DFT results

[HSE06] AgAuIn (space group P3m1), Zn incorporated on the In sublattice (site 4 of 4), on 1 of 16 sublattice sites (remark: doubtful: it includes the strain energy of another functional's geometry): energy of substitution = 0.01 eV
[MS0] Ir₅Ta (space group Cmmm), (100) facet, film thickness 7.7 Å: work function = 5.19 eV
[PBEsol] In4GaAl3Sb8 (space group R3m), neutral Sb vacancy (next to 1 Ga and 3 In), 32-atom cell, from the pure elements: ΔEf = 2.17 eV
[r²SCAN+SOC] Be2SnSiAs4 (space group I-4), Cu substituting for Be (site 2 of 2), 1 in 10 (remark: doubtful: it includes the strain energy of another functional's geometry): energy of substitution = 1.11 eV
[HISS+SOC] IO₆RhSr (space group P312), (112̄0) facet, film thickness 10.4 Å: computed direct gap Eg,dir = 3.281 eV
[PBEsol+D3(BJ)] B₂Ga₂P₃Sb (space group P1), Se incorporated on the P sublattice (site 2 of 6), on 1 of 12 sublattice sites (remark: doubtful: it includes the strain energy of another functional's geometry): energy of substitution = 0.92 eV
[r²SCAN] Bi₂Ra₂Zn (space group C2/c), neutral Zn interstitial, 30-atom supercell: maximum host-atom displacement = 0.147 Å
[r²SCAN] PbSn3Te4 (space group Cmmm): cell volume per atom = 33.0 Å³/atom
[PET-OMat-S (machine-learned potential)] CoIr₃Ni₃Ru₅ (space group Imm2): E_f = 0.07 eV atom⁻¹
[mBEEF] In6GaNAs6 (space group Cm), neutral In-on-As antisite (site 3 of 6), 42-atom cell (remark: doubtful): net spin magnetisation per cell = 0.444 μ_B, maximum site-projected spin moment = 0.064 μ_B
[r²SCAN] AsNi₂Sn (space group Pmmn), Cd incorporated on the Sn sublattice, on 1 of 8 sublattice sites: energy of substitution = 0.42 eV
[r²SCAN] Co₅Mn₆Pt (space group Immm): density of states N(E) averaged over approximately EF ± 0.4 eV = 0.734 states/eV per atom, spin polarisation near the Fermi level = 61.26 %, maximum site-projected spin moment = 3.278 μ_B
[r²SCAN] C₆MoTa₃Ti₄ (space group P1): cell volume per atom = 11.9 Å³/atom
[GW (G0W0 from r²SCAN)] InLiSe₂ (space group I4₁/amd): computed widest gap in the density of states around EF = 1.181 eV, computed gap between the highest occupied and lowest unoccupied levels = 1.181 eV; vs experiment: InLiSe2 (Pna21): band gap 2.86 eV
[HSE06] AgIn₂NaTe₄ (space group I4̄2m), (100) facet, film thickness 9.6 Å: surface energy = 0.50 J/m²
[r²SCAN] CaO₆RuSr₂ (space group P2₁/c), Bi incorporated on the Ru sublattice, on 1 of 4 sublattice sites: density of states N(E) averaged over approximately EF ± 0.4 eV = 0.266 states/eV per atom, spin polarisation near the Fermi level = 94.82 %, net spin magnetisation per cell = 5 μ_B, maximum site-projected spin moment = 1.014 μ_B
[HISS] Ag₂GeSSe₂ (space group Cmc2₁), (100) facet, film thickness 6.1 Å: computed energy band gap = 2.62 eV
[r²SCAN] CsH₂IS (space group P2₁/m), Se incorporated on the I sublattice, on 1 of 6 sublattice sites: unit-cell parameter a = 5.544 Å, cell length b = 10.63 Å, c-axis lattice parameter = 5.828 Å, average distance from the impurity site to the 2 nearest atoms = 2.469 Å, volumetric strain based on volume per atom = -1.852 %
[optB86b-vdW] Pt₂SrZr (space group P4/mmm): density of states N(E) averaged over approximately EF ± 0.2 eV = 0.559 states/eV per atom, Fermi velocity averaged over the Fermi surface = 4.612 10⁵ m/s
[LDA (VWN)] IrNiY₂ (space group Fm3̄m), neutral Ir vacancy, 32-atom supercell: density of states N(E) averaged over approximately EF ± 0.4 eV = 0.572 states/eV per atom
[HSE06] Zr2N (space group I41/amd), (101) surface, 8.1 Å film (remark: doubtful: it includes the strain energy of another functional's geometry): surface energy = 2.35 J/m²
[PBEsol] FeSi₂ (space group P4/mmm), (101) facet, film thickness 9.5 Å: surface energy = 1.82 J/m²
[PBEsol] Cl₂CsFHg (space group P2₁/m), (010) facet, film thickness 11.2 Å: mean distance to the closest neighbouring atom = 2.411 Å, film thickness t from the outermost nuclear positions = 9.267 Å, closest atom–atom distance = 2.067 Å
[PET-OMat-S (machine-learned potential)] Hf5TiCN5 (space group Pm), neutral N vacancy (site 1 of 5), 24-atom cell, from the pure elements: ΔEf = 3.43 eV
[PBEsol+DMFT] NaO₆Ru₂Sr (space group Pmc2₁), neutral Sr vacancy, 40-atom supercell: largest long-lived d-shell local moment in the paramagnetic state = 1.600 μ_B, largest instantaneous d-electron local moment = 2.174 μ_B
[SevenNet-l3i5 (machine-learned potential)] Co₇Fe₅Pt₂ (space group C2/m), neutral Pt-on-Fe antisite defect (next to 8 Co), 28-atom cell, chemical potentials of the pure elements: ΔEf = 0.24 eV
[HSE06] Al₆Ga₂Ru (space group P31m), neutral Ru-on-Al antisite defect (13-fold site), 27-atom cell, chemical potentials of the pure elements (remark: doubtful: it includes the strain energy of another functional's geometry): ΔEf = -0.35 eV
[AM05] MgPbSe₂ (space group C2/m), Br incorporated on the Se sublattice (next to 3 Mg and 3 Pb), on 1 of 16 sublattice sites (remark: doubtful: it includes the strain energy of another functional's geometry): energy of substitution = 0.46 eV
[PET-OMat-S (machine-learned potential)] CoMn₂Ni (space group I4̄m2): single-crystal elastic constant C44 = 136.9 GPa, Voigt-Reuss-Hill Poisson ratio ν_VRH = 0.211, polycrystalline longitudinal sound velocity = 5.604 km s⁻¹, transverse acoustic velocity vT in polycrystalline form = 3.393 km s⁻¹, θD from elastic constants = 499.6 K
[r²SCAN] L12 Pt3Ag (space group Pm-3m): density of states N(E) averaged over approximately EF ± 0.4 eV = 0.827 states/eV per atom
[r²SCAN+rVV10] HfO₆SnSr₂ (space group P2₁/c), neutral Sn-on-Sr antisite defect, 40-atom cell, chemical potentials of the pure elements (remark: doubtful: it includes the strain energy of another functional's geometry): ΔEf = 5.07 eV
[r²SCAN] CuGa₅Ti₄ (space group P4/m), (101) facet, film thickness 13.1 Å: surface energy = 2.15 J/m²